Simulation summary

Calculations on Sc2Rh4Ag2B in I4/mmm with DFT-r2SCAN yield an E_f of -0.61 eV per atom.
With DFT-PBEsol, we obtain for a niobium-on-tungsten substitution (Nb(W)) in Al5W in P6322 (substitution level 1/6) a substitution energy E_sub of -0.55 eV.
Calculations on a tin-on-silicon substitution (Sn(Si)) (5-fold site) in Al4Ba2Si3Ge in C222 (substitution level 1/9) with DFT-HSE06 yield a substitution energy E_sub of -0.17 eV.
Calculations on the (100) face of Fe2Y3B2N3 in I4/mmm (t_film = 5.1 Å) with DFT-r2SCAN yield a net magnetization of 0.40 Bohr magnetons per atom.
Calculations on Zr substituting for Hf in HfTe3 in P21/m (1 in 8) with HSE06+D3(BJ) yield a density of electronic states g(E) within roughly 0.4 eV on either side of the Fermi level of 0.242 states/eV per atom.
Calculations on the neutral hydrogen interstitial (H(i)) in In4Mg7Ca3 in P-1 (28-atom supercell) with r²SCAN+D3(BJ)+SOC yield a density of electronic states g(E) within roughly 0.4 eV on either side of the Fermi level of 0.410 states/eV per atom.
Calculations on a manganese-on-rhodium substitution (Mn(Rh)) in BiRhS2 in R-3m (with 25% manganese) with HISS yield a density of electronic states g(E) within roughly 0.4 eV on either side of the Fermi level of 0.211 states/eV per atom, a spin polarization P close to the Fermi level of 40.90 % and a max. atomic spin moment ms of 4.257 μ_B.
Calculations on a bromine-on-selenium substitution (Br(Se)) in In2CuAsSe2 in I-4m2 (substitution level 1/10) with DFT-PBEsol yield a substitution energy E_sub of 0.54 eV.
Calculations on K3In2Br5 in I4/mmm with DFT-HSE06 yield an E_f of -1.46 eV per atom.
With DFT-HSE06, we obtain for the (11-20) surface of AlSnS2 in R-3m (5.2 Å film) a theoretical VBM–CBM gap of 0.00 eV.
Calculations on a sheet of InSiS3 in C2/m (1 layer) with r²SCAN+D3(BJ) yield a CBM effective mass of 0.52 m₀.
With DFT-HSE06, we obtain for a molybdenum-on-tantalum substitution (Mo(Ta)) in FeTaAs in Pnma (substitution level 1/8) a density of electronic states g(E) within roughly 0.4 eV on either side of the Fermi level of 0.284 states/eV per atom.
Calculations on ZrBrCl in P21/m with DFT (LDA) (remark: doubtful: it includes the strain energy of another functional's geometry) yield an E_f of -1.81 eV per atom.
Calculations on the (010) face of Al3La3Si in Imm2 (t_film = 6.6 Å) with DFT-r2SCAN yield a mean nearest-neighbour distance of 2.793 Å, a height difference between the highest and lowest nuclei in the film of 4.407 Å and a minimum distance between any two atoms of 2.472 Å.
With DFT-r2SCAN, we obtain for the (001) surface of Ni3Al in Pmmn (4.3 Å film) a theoretical VBM–CBM gap of 0.00 eV. Experiment gives bulk Ni3Al (Cu3Au type, Pm-3m) a band gap of 0 eV (a metal, no gap).
Calculations on Ga4AgCuVZr in Pmm2 with DFT (LDA) yield a density of electronic states g(E) within roughly 0.4 eV on either side of the Fermi level of 0.659 states/eV per atom.